According to TASK, a neutral missing fluorine atom (VF) in BSF in P21/m (24 atoms per supercell) has a net spin magnetisation per cell of 1 μB and a highest spin magnetic moment among all atomic sites of 0.448 μB. According to WC, neutral antisite hafnium on the copper sublattice (HfCu) in HfNiCuIn in P-3m1 (32 atoms per supercell) has a density of states within about 0.4 eV of the Fermi energy of 0.572 states/eV per atom.